## yttrium-doped HfO2 in the polar Pca2_1 phase, Y on 12.5% of cation sites with compensating V_O on 3.12% of O sites, epitaxial constraint: polar phase (001), biaxial strain +2%, orientation of lowest energy for this phase, 1 SQS, Hf28Y4O62
HSE06 on r2SCAN+rVV10 geometries results
remark: not checked against measurements
calculated band-gap energy (counting any defect levels): 5.41 eV

## Hf0.5Zr0.5O2:Se in the polar Pca21 orthorhombic phase, 1.56% anion-site substitution, cell and ions relaxed to zero stress, single Hf16Zr16O63Se SQS cell
r2SCAN+rVV10 results
remark: not checked against measurements
calculated band-gap energy (counting any defect levels): 3.47 eV

## polar o-Hf0.5Zr0.5O2 co-doped with cation-site Y (3.12%) and anion-site H (1.56%), stress-free, single Zr16Hf15YO63H special quasirandom structure, lowest-barrier path found without constraints for polarization reversal in 32 formula units
HSE06 on r2SCAN+rVV10 geometries results
calculated band-gap energy (at the transition state): 5.82 eV

## layered hexagonal (held flat) AlN with Zn on 12.5% of the cation sites and Ge on 12.5% of the cation sites, stress-free, one quasi-random Al36Zn6Ge6N48 cell
DFT (PBEsol) results
remark: the same calculation in HSE06 missed its lab check
calculated band-gap energy (counting any defect levels): 1.20 eV

## 8-formula-unit CaTiO3 perovskite supercell with 1 Cd substituted for Ca, relaxed cell with no stress, space-group Pm
DFT (PBEsol) results
remark: not checked against measurements
calculated band-gap energy: 2.48 eV

## AlN in the NaCl (B1) structure containing 8.33% strontium and 8.33% tin on the metal sites, cell and ions relaxed to zero stress, single Al40Sr4Sn4N48 SQS cell
DFT-LDA results
remark: the same calculation in HSE06 missed its lab check
calculated band-gap energy (counting any defect levels): 3.06 eV

## polar orthorhombic (Pca21) ZrO2 with Al on 6.25% of the cation sites, Si on 3.12% of the cation sites and compensating vacancies on 1.56% of the O sites, stress-free, one quasi-random Zr29Al2SiO63 cell, uniform polarization reversal with oxygen crossing the cation planes, through Pbcm
HSE06 on r2SCAN+rVV10 geometries results
remark: the polar phase is strongly distorted
calculated band-gap energy (at the transition state): 5.10 eV

## rutile-type TiO2–ZrO2 superlattice with (101) interfaces, 1/3 cation-layer stacking, stress-free Pc structure
DFT (PBEsol) results
remark: not checked against measurements
calculated band-gap energy: 2.71 eV

## tetragonal (P42/nmc) HfO2 with Gd on 6.25% of the cation sites and compensating vacancies on 1.56% of the O sites, clamped to the polar phase's (001) plane at 0% biaxial strain, in its own lowest orientation, one quasi-random Hf30Gd2O63 cell
DFT (r2SCAN) results
remark: not checked against measurements; the tetragonal cell is distorted, and is tetragonal only on average; 4f levels left out
calculated band-gap energy (counting any defect levels): 4.75 eV

## monoclinic (P21/c) Hf0.5Zr0.5O2 with La on 12.5% of the cation sites, Ti on 6.25% of the cation sites and compensating vacancies on 3.12% of the O sites, stress-free, one quasi-random Hf13Zr13La4Ti2O62 cell
hybrid DFT (HSE06) results
remark: not checked against measurements
calculated band-gap energy (counting any defect levels): 4.70 eV

## a parallel bilayer of WSi2N4 in AbBcBbA BcCaCcB stacking, under a vertical pressure of 8 GPa, sites lettered from the bottom, anions in capitals
HSE06 on r2SCAN+rVV10 geometries results
remark: not checked against measurements
calculated band-gap energy: 2.25 eV

## GaN in the NaCl (B1) structure containing 8.33% beryllium and 8.33% titanium on the metal sites, cell and ions relaxed to zero stress, single Ga40Be4Ti4N48 SQS cell
HSE06 on r2SCAN+rVV10 geometries results
remark: this method missed its lab check
calculated band-gap energy (counting any defect levels): 2.58 eV

## Ruddlesden-Popper Sr5Ti4O13 with 4 Sr replaced by Ca per 2 formula units, stress-free C2221 structure, lowest-energy arrangement identified
HSE06 on r2SCAN+rVV10 geometries results
remark: not checked against measurements
calculated band-gap energy: 3.43 eV

## polar orthorhombic (Pca21) Hf0.5Zr0.5O2 with Y on 3.12% of the cation sites and F on 1.56% of the anion sites, stress-free, one quasi-random Zr16Hf15YO63F cell
DFT (r2SCAN) results
remark: not checked against measurements
calculated band-gap energy (counting any defect levels): 4.57 eV

## ZrO2:(Sc,Mo) in the polar Pca2₁ phase, on 12.5% and 6.25% of cation sites respectively, all stresses relaxed to zero, one SQS model Zr26Sc4Mo2O64, homogeneous (not domain-wall) switching with polar and spacer layers swapped
HSE06 on r2SCAN+rVV10 geometries results
remark: the band's highest image may be no saddle; another path to the same state is lower
calculated band-gap energy (at the transition state): 3.59 eV

## polar orthorhombic (Pca21) HfO2 with Gd on 12.5% of the cation sites and F on 6.25% of the anion sites, stress-free, one quasi-random Hf28Gd4O60F4 cell, uniform polarization reversal with oxygen crossing the cation planes, through Pbcm
HSE06 on r2SCAN+rVV10 geometries results
remark: 4f levels left out
calculated band-gap energy (at the transition state): 5.77 eV

## parallel (P) GaSe-type InS on SnSe2, stacked AbC BccB from bottom to top, sites labeled bottom to top, uppercase for anions and lowercase for cations, strained to the same lattice parameter
optB86b-vdW results
remark: not checked against measurements
calculated band-gap energy: 0.71 eV

## P42/nmc tetragonal Hf0.5Zr0.5O2, Ba on 3.12% of cation sites, compensating O vacancies on 1.56% of O sites, epitaxial constraint: polar phase (001), biaxial strain -3%, orientation of lowest energy for this phase, 1 SQS, Zr16Hf15BaO63
HSE06 on r2SCAN+rVV10 geometries results
remark: not checked against measurements; the tetragonal cell is distorted, and is tetragonal only on average
calculated band-gap energy (counting any defect levels): 5.61 eV

## bilayer In2S3 in the α-In2Se3 structure with oppositely polarized layers (octahedral sides inward, AbBcA BaCcB stacking), with -4% biaxial strain applied, stacking notation starts at the bottom, capitals mark anions
optB86b-vdW results
remark: not checked against measurements; a layer's own planes slip at some shifts, so it may keep its form only by symmetry
calculated band-gap energy: 0.99 eV

## terbium-doped HfO2 in the polar Pca2_1 phase, Tb on 12.5% of cation sites with compensating V_O on 3.12% of O sites, cell and ions relaxed to zero stress, single Hf28Tb4O62 SQS cell
DFT-LDA results
remark: not checked against measurements; 4f levels left out
calculated band-gap energy (counting any defect levels): 3.80 eV

## a 4-layer stack of GaSe in AbbA BccB CbbC BccB stacking, sites lettered from the bottom, anions in capitals
HSE06 on r2SCAN+rVV10 geometries results
remark: not checked against measurements
calculated band-gap energy: 2.13 eV

## zincblende ZnO with 25% Mn cation substitution, cell and ions relaxed to zero stress, single Zn36Mn12O48 SQS cell
HSE06 on r2SCAN+rVV10 geometries results
remark: this method missed its lab check; an electronic state is unsure; a structure has almost no gap, so the k-mesh may be too coarse
calculated band-gap energy (counting any defect levels): 1.10 eV

## wurtzite GaN co-doped with Li (12.5% of cation sites) and Ti (25% of cation sites), stress-free, single Ga30Ti12Li6N48 special quasirandom structure, lowest-barrier path found without constraints for polarization reversal in 48 formula units
HSE06 on r2SCAN+rVV10 geometries results
calculated band-gap energy (at the transition state): 2.57 eV

## tetragonal ZrO2:Y,V (P42/nmc, 6.25% Y and 6.25% V relative to all cations), cell and ions relaxed to zero stress, single Zr28Y2V2O64 SQS cell
r2SCAN+rVV10 results
remark: not checked against measurements
calculated band-gap energy (counting any defect levels): 2.82 eV

## heterobilayer of PtSSe over HfS2, stacked AbC AcB, with atomic planes Se, Pt, S from the bottom up in the upper layer, sites labeled bottom to top, uppercase for anions and lowercase for cations, strained to the same lattice parameter
HSE06 on r2SCAN+rVV10 geometries results
remark: not checked against measurements
calculated band-gap energy: 1.22 eV

## Pbcn-phase HfO2 with 3.12% uncompensated O vacancies on the O sublattice, epitaxially matched to polar-phase (001) at -2% in-plane biaxial strain, oriented to minimize its own energy, Hf32O62 cell
HSE06 on r2SCAN+rVV10 geometries results
remark: not checked against measurements
calculated band-gap energy (counting any defect levels): 1.99 eV

## a (110) superlattice of perovskite SrTiO3 and CaTiO3, 3 and 1 cation planes in turn, stress-free, space group Pnc2
HSE06 on r2SCAN+rVV10 geometries results
remark: not checked against measurements
calculated band-gap energy: 3.65 eV

## neodymium-doped HfO2 in the polar Pca2_1 phase, Nd on 6.25% of cation sites with compensating V_O on 1.56% of O sites, epitaxial constraint: polar phase (001), biaxial strain -2%, orientation of lowest energy for this phase, 1 SQS, Hf30Nd2O63
HSE06 on r2SCAN+rVV10 geometries results
remark: not checked against measurements; 4f levels left out
calculated band-gap energy (counting any defect levels): 5.00 eV

## monoclinic (P21/c) Hf0.5Zr0.5O2 with La on 6.25% of the cation sites, Gd on 6.25% of the cation sites and compensating vacancies on 3.12% of the O sites, stress-free, one quasi-random Hf14Zr14La2Gd2O62 cell
r2SCAN+rVV10 results
remark: not checked against measurements; 4f levels left out
calculated band-gap energy (counting any defect levels): 3.90 eV

## 8-formula-unit BaZrO3 perovskite supercell with 1 Zn substituted for Ba, P1 crystal, free of mechanical stress
DFT (PBEsol) results
remark: not checked against measurements
calculated band-gap energy: 3.37 eV

## bilayer of WSiGeN4 (N-Ge-N-W-N-Si-N from the bottom) on WSi2N4 in AbBcBbA CaAbAaC stacking, sites labeled bottom to top, uppercase for anions and lowercase for cations, strained to the same lattice parameter
HSE06 on r2SCAN+rVV10 geometries results
remark: not checked against measurements
calculated band-gap energy: 2.01 eV

## m-ZrO2 (space group P21/c) with substitutional Ta at 6.25% of cation sites and N at 3.12% of anion sites, cell and ions relaxed to zero stress, single Zr30Ta2O62N2 SQS cell
HSE06 on r2SCAN+rVV10 geometries results
remark: not checked against measurements
calculated band-gap energy (counting any defect levels): 4.68 eV